crystal	symmetry	system	method	remark	result
tetragonal platinum(II) sulfide	-	+2% strain applied along the [100] axis	PET-OMat-S (machine-learned potential)	-	mean lattice thermal conductivity at 300 K 55.72 W/(m K); lattice thermal conductivity across the c axis at 300 K 56.85 W/(m K); lattice thermal conductivity along the c axis at 300 K 53.45 W/(m K); mean lattice thermal conductivity at 300 K with a single isotope of each element 58.05 W/(m K)
ZnIn2SnN4	I-4	-	GGA-PBEsol	-	lowest optical phonon at the zone centre (negative if imaginary) 124.0 cm⁻¹; lattice thermal conductivity across the c axis at 300 K 49.11 W/(m K)
HgZn2S2Te	P3m1	-	LDA	without LO-TO splitting	highest zone-center phonon frequency 331 cm⁻¹
La3FeSb	P4mm	-	HISS	without LO-TO splitting	highest zone-center phonon frequency 268 cm⁻¹
Sn3S5Se	P31m	-	rVV10	-	elastic constant C13 17.31 GPa; elastic constant C33 32.35 GPa; elastic constant C44 9.90 GPa; Poisson's ratio (Hill average) 0.266
Pb3ZnSeTe3	Amm2	-	HSE	without LO-TO splitting	highest zone-center phonon frequency 150 cm⁻¹
VInSbF6	P3	+2% biaxial strain in the (0001) plane	PBEsol+U+SOC	-	largest spin moment on one atom 2.720 μB; largest orbital moment on one atom, in size 0.051 μB
ordered Sr0.25Ca0.75S	P4/mmm	-	HSE	-	volume 24.3 Å³ per atom
ZrNi5	Cmmm	+1.6% uniaxial strain along [010]	EAM (force field)	without LO-TO splitting	highest zone-center phonon frequency 315 cm⁻¹
MgZnC4N4S4	I-4	-	r²SCAN	without LO-TO splitting	highest zone-center phonon frequency 2215 cm⁻¹
In2Al3As3P2	R3m	at 1.5 GPa	GGA-PBEsol	-	calculated smallest direct gap 1.417 eV
In2Al4P3Sb3	P3m1	-	r²SCAN	without LO-TO splitting	highest zone-center phonon frequency 447 cm⁻¹
AlSBr	Pmn21	in the GaSBr lattice	HISS	-	calculated smallest direct gap 4.287 eV
NbWVC3	Amm2	-	PET-MAD-S 1.6 (machine-learned potential)	-	volume 10.5 Å³ per atom
CsBaN3O6	R3	-	MACE-MPA-0 (machine-learned potential)	-	volume 21.3 Å³ per atom
Mn2FeSn	F-43m	-	HSE	-	volume 17.1 Å³ per atom